Compound, System, Theory, Remark, E_ads of the molecule (negative = bound) [eV]
bare (100) face of TiN, "tricarbonyl(1,3-cyclohexadiene)ruthenium adsorbed on a full inhibitor layer of trimethoxy(propyl)silane (bound by Si(nPr)(OMe)3 → SiC5H13O2* + CH3O*; 1.7 per nm²), surface cell area 1.78 nm²", r2SCAN+rVV10, not checked against measurements, -0.67
Ru(0001) (clean surface), "bis(diethylamino)silane adsorbed on a full inhibitor layer of butanethiol (bound by BuSH → C4H9S* + ½ H2; 5.7 per nm²), less one molecule per cell,, surface cell area 1.57 nm²", optB88-vdW//r2SCAN+rVV10, not checked against measurements, -0.91
"chlorinated monoclinic HfO2(-111), with 2.3 terminal Cl and 6.9 bridging Cl per nm²", "Mo(CO)6 adsorbed, 1.31 nm² cell", optB88-vdW//r2SCAN+rVV10, not checked against measurements; includes the strain of a crowded layer, -0.58
alpha-cristobalite SiO₂(101) with 4.9 surface Si-H sites/nm², "Mo(CO)6 adsorbed, surface cell area 1.63 nm²", rev-vdW-DF2//r2SCAN+rVV10, not checked against measurements, -0.33
W(110) (clean surface), "H2 adsorbed on a full inhibitor layer of trimethylamine (bound by NMe3 → C3H8N* + ½ H2; 3.4 per nm²), surface cell area 1.48 nm²", r2SCAN+rVV10, this method missed its lab check on layers' densities and losses, -0.06
Cu(111) (clean surface), "(1-ethyl-1,4-cyclohexadiene)(ethylbenzene)ruthenium adsorbed on a full inhibitor layer of acetylacetone (enol) (bound by Hacac → C5H7O2* + ½ H2; 2.7 per nm²), less one molecule per cell,, surface cell area 1.48 nm²", rev-vdW-DF2//r2SCAN+rVV10, "not checked against measurements; the inhibitors move aside, over an unknown barrier", -0.97